{"compound": "Si DB backed by three Si atoms near the Si(001)/HfSiO₄ interface", "system": "0.6 Å into the Si from interface 1, the upper (001) face of Si against HfSiO4, total charge 0, reaction: Si• + H2S → Si-SH + H", "method": "r²SCAN+rVV10", "remark": "one path at one site in one model; a route with other bond changes is lower; the released atom ends up bonded, not free; an end point may not be fully relaxed; more than one step, with one saddle converged; not checked against measurements", "transition-state energy relative to the isolated neutral dangling bond and gas-phase H₂S [eV]": 0.59}